First-principles data

Crystal; Symmetry; Case; Method; Result
Al4Ga3BN8; Cm; In_{Ga} center (site 2 of 2), substitution level 1/12; HSE06; "a 9.932 Å; lattice parameter b 6.159 Å; cell length c 7.283 Å; mean dopant-site bond length (CN = 4) 2.074 Å; per-atom volume change ΔV/V0 1.039 %"
ordered ZnCl1.5Br0.5; Pmm2; Se_{Cl} center (site 3 of 3), substitution level 1/12; HSE06+D3; "a 3.719 Å; lattice parameter b 3.808 Å; cell length c 11.27 Å; mean dopant-site bond length (CN = 2) 2.414 Å; per-atom volume change ΔV/V0 1.187 %"
Cu4ZrMg3; R-3m; -; r2SCAN; "a 4.454 Å; cell length c 22.00 Å"
SnAuScS2Se; Cmcm; -; r2SCAN; "a 3.887 Å; lattice parameter b 14.21 Å; cell length c 10.22 Å"